{"formula": "GeO2 film on the Ge(001) substrate", "case": "mean line of the regular Ge atoms inside the amorphous GeO2 in a stack", "xc": "r2SCAN ΔSCF on HSE06 geometries", "remark": "one small model of the interface; includes this model's interface dipole", "ΔEB(Ge 2p) referenced to the average line position inside the germanium [eV]": 2.33}
{"formula": "SiO2 on Si0.5Ge0.5(001) strained to Si", "case": "Ge atom (bonded to 2 Si at 2.36 to 2.37 Å and 2 Ge at 2.39 to 2.42 Å; 2.7 Å from the defect's centre; 7.8 Å into the Si0.5Ge0.5 from the interface) at interstitial H (charge -1; 7.9 Å into the Si0.5Ge0.5 from the interface) in a stack", "xc": "r2SCAN ΔSCF on HSE06 geometries", "remark": "atoms' shifts narrowly missed their lab check; one small model of the interface; the alloy is an ordered stand-in", "Ge 2p binding energy minus its average over interior sites of the Si0.5Ge0.5 without the defect [eV]": -0.50}
{"formula": "Si0.75Ge0.25 grown pseudomorphically on Si(001)", "case": "Ge atom (bonded to 4 Si at 2.41 to 2.62 Å; 3.5 Å from the defect's centre; 6.4 Å into the Si0.75Ge0.25 from the other interface) at a Ge vacancy (charge -2; 7.6 Å into the Si0.75Ge0.25 from the interface) in a stack", "xc": "r2SCAN ΔSCF on HSE06 geometries", "remark": "atoms' shifts narrowly missed their lab check; one small model of the interface", "Ge 2p binding energy minus its average over interior sites of the Si0.75Ge0.25 without the defect [eV]": -0.84}
{"formula": "diamond-cubic germanium", "case": "H–In defect pair (H_i–In_Ge), at the measured lattice, charge 0, atom: Ge with 3 Ge at 2.42 to 2.44 Å and 1 In at 2.52 Å, 2.5 Å from the defect", "xc": "r2SCAN ΔSCF", "remark": "such values missed their lab check; one k-point can split like atoms by about 0.3 eV", "Ge 2p core-level shift relative to the perfect crystal [eV]": -0.32, "initial-state contribution to the Ge 2p core-level shift relative to the perfect crystal [eV]": -0.28, "core-hole screening component of the germanium 2p XPS chemical shift vs. the defect-free crystal [eV]": -0.04}
{"formula": "wurtzite aluminum nitride", "sg": "#186", "case": "Si–Ge defect pair (Si_Al–Ge_Al), charge -2, atom: Ge with 3 N at 2.10 to 2.51 Å and 2 Al at 2.68 Å, part of the defect", "xc": "HSE06 ΔSCF on r2SCAN geometries", "remark": "such values missed their lab check", "ΔEB(Ge 2p) relative to Ge_Al (q = +1) [eV]": -4.73}
{"formula": "Si0.5Ge0.5 grown pseudomorphically on Si(001)", "case": "Ge atom (bonded to 3 Si at 2.39 to 2.48 Å; 2.0 Å from the defect's centre; 7.8 Å into the Si0.5Ge0.5 from the other interface) at a Si vacancy (charge -2; 7.7 Å into the Si0.5Ge0.5 from the interface) in a stack", "xc": "HSE06 ΔSCF", "remark": "atoms' shifts narrowly missed their lab check; one small model of the interface; not converged with the cell's size", "Ge 2p chemical shift relative to the same atom in the absence of the defect [eV]": -1.07}
{"formula": "SiO2 on (001)-oriented Si0.75Ge0.25 strained to match the silicon lattice", "case": "Ge atom (bonded to 3 Si at 2.38 to 2.41 Å and 1 Ge at 2.43 Å; 4.8 Å from the defect's centre; 6.2 Å into the Si0.75Ge0.25 from the interface) at interstitial H (charge -1; 8.7 Å into the Si0.75Ge0.25 from the interface) in a stack", "xc": "PBEsol ΔSCF on HSE06 geometries", "remark": "atoms' shifts narrowly missed their lab check; one small model of the interface; the alloy is an ordered stand-in", "Ge 2p binding energy minus its average over interior sites of the Si0.75Ge0.25 without the defect [eV]": -0.30, "initial-state contribution to the Ge 2p core-level shift relative to the mean line position inside defect-free Si0.75Ge0.25 [eV]": -0.30, "Ge 2p CLS, final-state term (zero at the mean line inside defect-free Si0.75Ge0.25) [eV]": 0.00}
{"formula": "m-zirconium dioxide", "case": "N–Ge defect pair (N_O–Ge_Zr), charge +1, on the O site with 3 Zr at 2.05 to 2.16 Å, atom: Ge with 4 O at 1.79 to 1.98 Å and 1 N at 1.88 Å, part of the defect", "xc": "HSE06 ΔSCF on r2SCAN geometries", "remark": "such values missed their lab check", "ΔEB(Ge 2p) relative to Ge_Zr (q = 0) [eV]": -0.07}
{"formula": "hexagonal gallium(III) nitride", "case": "Ge–Cd defect pair (Ge_Ga–Cd_Ga), charge 0, atom: Ge with 4 N at 1.83 to 1.90 Å, part of the defect", "xc": "r2SCAN ΔSCF", "remark": "such values missed their lab check", "ΔEB(Ge 2p) relative to Ge_Ga (q = +1) [eV]": -0.52, "initial-state component of the Ge 2p XPS chemical shift, referenced to germanium substituting for gallium in the +1 charge state [eV]": -0.53, "final-state contribution to the Ge 2p core-level shift relative to Ge on the Ga site in charge state +1 [eV]": 0.01}